{"formula": "rhombohedral Ba₂Sr₂Ca₃ intermetallic", "sg": "R3̄m", "case": "Ca_Ba⁰, 28-atom simulation cell", "xc": "PBEsol", "density of states within about 0.4 eV of the Fermi level [states/eV per atom]": 1.430}
{"formula": "tetragonal Fe₂Co₃Pt₅ intermetallic", "sg": "P4/mmm", "xc": "MS-B86bl", "density of states within about 0.4 eV of the Fermi level [states/eV per atom]": 0.732, "spin polarisation near the Fermi level [%]": -43.52, "largest spin moment on one atom [μB]": 3.098}
{"formula": "hexagonal AsHfSbZr", "sg": "P6₃mc", "case": "V_Sb⁰, 32 atoms per supercell, pure elements as reference", "xc": "PET-MAD-S 1.6 (machine-learned potential)", "formation energy [eV]": 3.54}
{"formula": "ScAlCl6", "sg": "R3", "case": "sheet, 1 layer", "xc": "HSE06", "theoretical smallest direct gap [eV]": 5.410}
{"formula": "Be2Sn2P2BiSb", "sg": "P1", "xc": "HSE12", "theoretical band gap [eV]": 0.70}
{"formula": "orthorhombic TaPd₂ intermetallic", "sg": "Immm", "case": "vanadium substituting for Pd, substitution level 1/18", "xc": "PBEsol", "density of states within about 0.4 eV of the Fermi level [states/eV per atom]": 0.687, "spin polarisation near the Fermi level [%]": 2.01, "net spin moment of the cell [μB]": 1.61, "largest spin moment on one atom [μB]": 1.232}
{"formula": "monoclinic lanthanum thallium bismuth selenide LaTl₂BiSe₄", "sg": "P2/m", "xc": "rSCAN", "hole mass (harmonic mean over directions) [m_e]": 0.389}
{"formula": "monoclinic hafnium tantalum niobium carbide Hf₃TaNb₂C₆(010)", "sg": "C2/m", "case": "9.6 Å thick layer", "xc": "r2SCAN", "density of states within about 0.2 eV of the Fermi level [states/eV per atom]": 0.335}
{"formula": "rhombohedral scandium indium gallium nitride ScIn₃GaN₅", "sg": "R3m", "xc": "HSE06", "remark": "doubtful", "formation energy [eV/atom]": -0.36}
{"formula": "tetragonal Y₃ScIr₄ intermetallic", "sg": "P4/mmm", "case": "(110) surface, 11.6 Å thick layer", "xc": "LDA", "remark": "doubtful", "density of states within about 0.2 eV of the Fermi level [states/eV per atom]": 0.839}
{"formula": "Hf2TiGa2", "sg": "P4/mbm", "xc": "PET-OMat-S (machine-learned potential)", "shear modulus (Hill average) [GPa]": 66.20, "Young's modulus (Hill average) [GPa]": 167.2, "elastic constant C11 [GPa]": 194.0, "elastic constant C12 [GPa]": 61.15, "elastic constant C13 [GPa]": 97.64, "elastic constant C33 [GPa]": 158.1}
{"formula": "monoclinic bismuth tungsten oxide Bi₂WO₆", "sg": "C2/m", "xc": "r2SCAN", "lattice constant a [Å]": 16.23, "lattice constant b [Å]": 3.818, "lattice constant c [Å]": 8.254, "density [g/cm³]": 9.264, "mean distance to the nearest neighbour [Å]": 2.055, "β of the conventional cell [°]": 102.0, "experimental value": "Bi2WO6 (Pca21): density = 9.5 g/cm³"}
{"formula": "triclinic Pt₅Cu₃ intermetallic", "sg": "P1", "case": "Co_Pt (site 4 of 5), substitution level 1/15", "xc": "r2SCAN", "substitution energy [eV]": 0.07}
{"formula": "monoclinic As₃Ga₅N₂", "sg": "C2", "case": "Oᵢ⁰, 30-atom simulation cell", "xc": "HSE06", "theoretical widest gap near the Fermi level [eV]": 1.375, "theoretical gap between filled and empty levels [eV]": 1.375}
{"formula": "Mg5STe4", "sg": "I-4m2", "case": "(100) surface, 9.0 Å film", "xc": "HSEsol", "remark": "doubtful: the cells may differ in a second way, such as a distortion that only some of them made, so their differences needn't come from the stated change", "theoretical band gap [eV]": 3.15}
{"formula": "rhombohedral copper indium sulfide CuInS₂(112̄0)", "sg": "R3m", "case": "3.9 Å thick layer", "xc": "HSE06", "electron affinity [eV]": 3.60, "experimental value": "CuInS2 (chalcopyrite, I-42d): electron affinity = 4.04 eV"}
{"formula": "orthorhombic yttrium tantalum nitride YTa₂N₄", "sg": "Cmcm", "case": "Cᵢ⁰, 42-atom simulation cell", "xc": "PBEsol", "density of states within about 0.4 eV of the Fermi level [states/eV per atom]": 0.037}
{"formula": "CaPtAl₂ intermetallic", "case": "(112̄0)-oriented film, roughly 9 angstroms thick, using the ordered phase's crystallographic axes, outermost aluminum atoms replaced by indium", "xc": "r2SCAN", "theoretical band gap [eV]": 0.00}
{"formula": "triclinic Ge₂Si₅Sn₅", "sg": "P1", "case": "Pb_Sn (site 1 of 5), substitution level 1/10", "xc": "LDA", "remark": "doubtful: it includes the strain energy of another functional's geometry", "substitution energy [eV]": 0.62}
{"formula": "orthorhombic In₂MnO₈Te(010)", "sg": "Cmmm", "case": "10.4 Å thick layer", "xc": "HSE06", "largest spin moment on one atom [μB]": 2.880}
{"formula": "C49 Si₂Ti(110)", "sg": "Cmcm", "case": "13.6 Å thick layer", "xc": "r2SCAN", "work function [eV]": 3.37, "experimental value": "Si2Ti (Fddd): work function = 4.1 eV"}
{"formula": "monoclinic Ag₂Al intermetallic", "sg": "Cm", "case": "V_Al⁰ (site 1 of 2), 36-atom simulation cell", "xc": "r2SCAN", "density of states within about 0.4 eV of the Fermi level [states/eV per atom]": 0.274}
{"formula": "hexagonal C₂Nb₄PSn", "sg": "P6̄m2", "xc": "PBEsol", "formation energy [eV/atom]": -0.73}
{"formula": "cubic perovskite BaMoO₃", "sg": "Pm3̄m", "xc": "r²SCAN-L", "density of states within about 0.4 eV of the Fermi level [states/eV per atom]": 0.436}
{"formula": "tetragonal Ca₅InGa₂ intermetallic", "sg": "I4/mcm", "xc": "HSE06", "density of states within about 0.4 eV of the Fermi level [states/eV per atom]": 0.530}
{"formula": "Ni3Sn-type InTi₃", "case": "W_Ti, substitution level 1/18", "xc": "optB88-vdW", "density of states within about 0.4 eV of the Fermi level [states/eV per atom]": 1.252}
{"formula": "CuAu-I-type MnPt", "case": "Ta_Mn, substitution level 1/16", "xc": "MACE-MPA-0 (machine-learned potential)", "remark": "doubtful: it relaxed to a cell whose proportions differ from the given one's by over 8%", "substitution energy [eV]": -0.58}
{"formula": "L10 IrNb(101)", "case": "4.6 Å thick layer", "xc": "PBEsol", "theoretical band gap [eV]": 0.00, "experimental value": "bulk IrNb (phase not stated): band gap = 0 eV (a metal, no gap)"}
{"formula": "trigonal La₂PdAl₆ intermetallic", "sg": "P3̄m1", "case": "(101̄0) surface, 5.2 Å thick layer", "xc": "HSE06", "remark": "doubtful", "density of states within about 0.2 eV of the Fermi level [states/eV per atom]": 0.372}
{"formula": "CrPt4Cu3", "sg": "C2/m", "xc": "PBEsol", "lattice constant a [Å]": 5.448, "lattice constant b [Å]": 5.448, "lattice constant c [Å]": 7.706}
{"formula": "Cu7Sn", "sg": "Fm-3m", "case": "neutral Cu vacancy (next to 10 Cu and 2 Sn), 32-atom cell", "xc": "r2SCAN", "density of states within about 0.4 eV of the Fermi level [states/eV per atom]": 0.293}
{"formula": "delafossite YCuO2", "sg": "R-3m", "case": "Ga substituting for Cu, 1 in 13", "xc": "r2SCAN", "theoretical widest gap near the Fermi level [eV]": 1.353, "theoretical gap between filled and empty levels [eV]": 1.353, "experimental value": "undoped YCuO2 (phase not stated): optical gap = 3.5 eV"}